Computed values

Q: What does RPBE//rev-vdW-DF2 give for the reaction RhCp(CO)* → Rh(CO)* + (Cp)* on Al/Rh-terminated RhAl(110) (remark: this method puts whole depositions too far uphill)?
A: The reaction energy E_rxn, non-interacting separate adsorbates is 0.77 eV.

Task: estimate the LAK on r2SCAN+rVV10 geometries result for 2H-MoS2:Nb (P63/mmc, [Nb] = 7.7×10²⁰ cm⁻³, 4.17% of Mo sites) (bulk layered crystal, periodic array of neutral dopants, at the undoped r2SCAN+rVV10 lattice, no spin-orbit coupling) (remark: not checked against measurements).
Answer: no. of itinerant holes per dopant atom 1

Q: What does HSE06 (relaxed in HSE06) give for an O vacancy occupied by a single H atom in amorphous In-Ga-Zn-O (In:Ga:Zn = 1:3:2) (mean over sites) (remark: a learned potential made the glass; not checked against measurements)?
A: The energy of reaction per H for incorporation of H from H2 gas into the vacancy, q = 0 before and +1 after filling, EF at CBM (negative = exothermic) is 0.06 eV and the energy of reaction per H for incorporation of H from H2 gas into the vacancy, q = +2 before and +1 after filling, EF at CBM (negative = exothermic) is -0.77 eV.

Task: estimate the r2SCAN result for interstitial C in α-quartz SiO2 (P3221) (net spin 1 μB at charge +1 and 0 μB at charge 0) (remark: one charge is never the lowest (negative U); the same atoms are lower as another defect; such energies were too low in their lab check).
Answer: vertical emission energy for radiative electron capture at charge state +1 3.56 eV, vertical absorption energy for exciting an electron from the defect at charge 0 to the conduction band 5.91 eV, vertical emission energy for recombination of a valence band hole with the defect in charge state 0 0.70 eV and vertical optical ionization energy, hole to the valence band, initial charge state +1 3.05 eV

Task: estimate the r2SCAN on r2SCAN+rVV10 geometries result for one Cl2 molecule in porous OSG low-k dielectric (SiCOH) with Si:CH3 = 3:2 (represented by Si27C18O45H54) (remark: not checked against measurements; the glass is a bond-switching model; for the intact gas, which may also react with the glass).
Answer: incorporation energy at the lowest-energy site (relative to the isolated gas species, negative if bound, median of 5 supercells) -0.20 eV

Task: estimate the ωB97M-V//ωB97X-D3(BJ) result for the gas-phase dissociation BHCl⁻ → BCl + H⁻ (remark: not checked against measurements).
Answer: 0 K dissociation energy 2.57 eV

Task: estimate the HSE06 + Boltzmann transport with a constant mean free path result for Ga2La (P6/mmm) (r2SCAN structure) (remark: not checked against measurements; the lattice has imaginary phonons at 295 K in one or more functionals).
Answer: orbital magnetoresistance with the field perpendicular to the current (three-axis average, field × mean free path = 100 T nm) 0.66 %, orbital magnetoresistance with the field perpendicular to the current (three-axis average, field × mean free path = 1000 T nm) 26 %, orbital Δρ/ρ (B ∥ I, three-axis average, Bℓ = 100 T nm) 0.27 % and orbital Δρ/ρ (B ∥ I, three-axis average, Bℓ = 1000 T nm) 13 %

Q: What does r2SCAN+rVV10 give for rhombohedrally stacked 8-layer WS2 with the layer sequence AbA BcB CaC AbA BcB CaC AbA BcB (sites lettered from the bottom, anions in capitals) (remark: not checked against measurements)?
A: The projected weight of the highest-energy valence band state on layer 6 from the bottom is 31 %, the projected weight of the highest-energy valence band state on layer 7 from the bottom is 40 %, the projected weight of the highest-energy valence band state on layer 8 from the bottom is 14 %, the E_CBM(K) − E_vac (top side) is -4.372 eV, the layer 1 contribution to the CBM (layers counted from the bottom) is 100 % and the layer 2 contribution to the CBM (layers counted from the bottom) is 0.00 %.

Q: What does ωB97M-V/SMD//B3LYP-D4 give for Si(OH)F2–OSi(OH)3 + H2O (aqueous Si–O cleavage, SiO2 cluster model) (3 further explicit waters, in pure water, associative path) (remark: this method missed its lab check)?
A: The Gibbs free energy of the reactant complex relative to the separated reactants at 25 °C is -2.0 kJ mol⁻¹, the activation free energy from the separated reactants to the first transition state (Si–O bond formation) at 25 °C is 24.1 kJ mol⁻¹, the G_rel of the 1st intermediate (adduct, T = 25 °C, referenced to separated reactants) is 17.1 kJ mol⁻¹, the Gibbs energy ΔG of transition state 2 (transfer of hydrogen) relative to the infinitely separated reactants at 25 °C is 29.7 kJ mol⁻¹, the ΔG of the second intermediate vs. separated reactants (adduct, 25 °C) is 23.3 kJ mol⁻¹ and the free energy of the third activated complex (H transfer) relative to the sum of the individual reactant free energies at 25 °C is 35.4 kJ mol⁻¹.

Q: What does HSE06 on r2SCAN geometries give for an O atom (bonded to 2 In and 1 Zn at 1.80 to 2.14 Å) in In-Ga-Zn oxide (amorphous, 4:2:3 metal atomic ratio) (defect-free, quenched sample 1) (remark: such values missed their lab check; a learned potential made the glass)?
A: The ¹⁷O C_Q is 5.96 MHz.

Task: estimate the harmonic transition-state theory on RPBE//rev-vdW-DF2 result for the reaction Ir(C2H4)(acac)* → Ir(acac)* + C2H4* on Ir(211) (acac: acetylacetonate) (remark: DFT didn't follow the whole path).
Answer: log10 k_fwd (s⁻¹) at 200 °C 8.9, log10 k_fwd (s⁻¹) at 300 °C 9.6, log10 k_fwd (s⁻¹) at 400 °C 10.0 and base-10 logarithm of the per-site reverse rate constant in s⁻¹ at 300 °C and unit coverages 5.7

Q: What does r2SCAN+rVV10 give for monoclinic (P21/c) ZrO2 with Y on 12.5% of the cation sites, Si on 6.25% of the cation sites and compensating vacancies on 3.12% of the O sites (stress-free, one quasi-random Zr26Y4Si2O62 cell) (remark: the monoclinic phase is strongly distorted)?
A: The effective coordination number of Y is 6.3, the mean Y bond length is 2.258 angstrom, the effective coordination number of Zr is 6.2, the mean Zr bond length is 2.122 angstrom, the effective coordination number of Si is 4.0 and the mean Si bond length is 1.664 angstrom.